Task: estimate the LAK with a full core hole on r²SCAN geometries result for an O atom (neighbours Ga at 1.83 Å (which has 5 O), In at 2.10 Å (6 O), In at 2.15 Å (5 O)) in InGaZnO4 quenched into the amorphous state at 3 K ps⁻¹ (defect-free quenched configuration #7, spectral broadening 1 eV, measured ZnO peak used as the energy calibration standard) (remark: such values missed their lab check; a learned potential made the glass).
Answer: X-ray absorption onset E_onset at the O K edge (0.25 Mb criterion) 531.70 eV, O K-edge XAS centroid (528–548 eV) 538.63 eV, X-ray absorption peak energy Ep (O K edge, 1st of 2 peaks) 533.4 eV and photon energy of O K-edge absorption peak 2 of 2 538.1 eV

Task: estimate the r²SCAN+rVV10 result for an unsupported (111) nanosheet comprising 5 cationic layers of orthorhombic Pca21-Hf0.5Zr0.5O2 (polarization along c, alternating Hf/Zr cation planes, 45 Å² surface cell with 4 O added per face in a peroxo configuration) (remark: not checked against measurements).
Answer: ΔE_vac (P+ surface minus P− surface) -1.13 eV and ionisation energy minus that of the adsorbate-free film (taken from the bulk valence band edge, mean of both sides) 0.75 eV